Calculated properties

1. Rh2Ni2AsP (P4mm): PET-OMat-S (machine-learned potential) shear modulus (Hill average) 73.90 GPa, Young's modulus (Hill average) 198.2 GPa, elastic constant C11 270.6 GPa, elastic constant C12 165.2 GPa, elastic constant C13 157.8 GPa, elastic constant C33 383.6 GPa
2. YRh2Sn (I4/mmm): MACE-MPA-0 (machine-learned potential) (remark: doubtful: it relaxed to a cell whose proportions differ from the given one's by over 8%) shear modulus (Hill average) 33.15 GPa, Young's modulus (Hill average) 90.82 GPa, elastic constant C11 175.6 GPa, elastic constant C12 67.39 GPa, elastic constant C13 106.0 GPa, elastic constant C33 138.1 GPa
3. HfZr2S3Se3 (R3): PET-OMAD-S+D3(BJ) (machine-learned potential) shear modulus (Hill average) 32.12 GPa, Young's modulus (Hill average) 78.14 GPa, elastic constant C11 123.4 GPa, elastic constant C12 26.71 GPa, elastic constant C13 17.50 GPa, elastic constant C33 64.92 GPa
4. Al2PAs (I-42d): MACE-MPA-0 (machine-learned potential) shear modulus (Hill average) 41.39 GPa, Young's modulus (Hill average) 107.9 GPa, elastic constant C11 127.8 GPa, elastic constant C12 73.80 GPa, elastic constant C13 74.42 GPa, elastic constant C33 125.3 GPa
5. Au5Cu3Ni (Fmm2): SevenNet-0 (machine-learned potential) shear modulus (Hill average) 18.13 GPa, Young's modulus (Hill average) 52.24 GPa, highest zone-centre vibration of the computed cell 159.3 cm⁻¹, energy of mixing from Au5Cu4 and Au5Ni4 in the I4/mmm structure 7.738 meV/atom, Poisson's ratio (Hill average) 0.441, longitudinal speed of sound in a polycrystal 3.395 km/s
6. Mg2La8In (C2/m): PET-OMat-S (machine-learned potential) shear modulus (Hill average) 14.23 GPa, Young's modulus (Hill average) 36.82 GPa, Poisson's ratio (Hill average) 0.294, longitudinal speed of sound in a polycrystal 2.947 km/s, transverse speed of sound in a polycrystal 1.592 km/s, elastic Debye temperature 162.8 K
7. La4YCu5 (P4/mmm): PET-OMat-S (machine-learned potential) shear modulus (Hill average) 20.70 GPa, Young's modulus (Hill average) 55.32 GPa, elastic constant C11 78.70 GPa, elastic constant C12 43.52 GPa, elastic constant C13 44.08 GPa, elastic constant C33 86.07 GPa
8. K5PtAuO2 (P4/mmm): MACE-MPA-0 (machine-learned potential) shear modulus (Hill average) 10.75 GPa, Young's modulus (Hill average) 27.31 GPa, elastic constant C11 34.10 GPa, elastic constant C12 6.68 GPa, elastic constant C13 10.22 GPa, elastic constant C33 64.74 GPa
9. Ti5Ni3 (P4/mmm): SevenNet-0 (machine-learned potential) shear modulus (Hill average) 27.64 GPa, Young's modulus (Hill average) 77.99 GPa, elastic constant C11 176.1 GPa, elastic constant C12 133.6 GPa, elastic constant C13 132.1 GPa, elastic constant C33 165.9 GPa
10. Hg8S6TeSe (Cm): PET-MAD-S 1.6 (machine-learned potential) shear modulus (Hill average) 12.48 GPa, Young's modulus (Hill average) 34.55 GPa, highest zone-centre vibration of the computed cell 270.8 cm⁻¹, energy of mixing from Hg4S3Te and Hg4S3Se in the Pm structure 0.630 meV/atom, Poisson's ratio (Hill average) 0.384, longitudinal speed of sound in a polycrystal 2.968 km/s
11. Sr6SiGeO2 (Pmn2_1): MACE-MPA-0 (machine-learned potential) shear modulus (Hill average) 33.04 GPa, Young's modulus (Hill average) 80.86 GPa, highest zone-centre vibration of the computed cell 318.5 cm⁻¹, energy of mixing from Sr3SiO and Sr3GeO in the Pnma structure -2.816 meV/atom, Poisson's ratio (Hill average) 0.224, longitudinal speed of sound in a polycrystal 4.674 km/s
12. YMnSiN (P4/nmm): MACE-MPA-0 (machine-learned potential) shear modulus (Hill average) 67.63 GPa, Young's modulus (Hill average) 174.1 GPa, elastic constant C11 170.6 GPa, elastic constant C12 106.2 GPa, elastic constant C13 106.8 GPa, elastic constant C33 276.8 GPa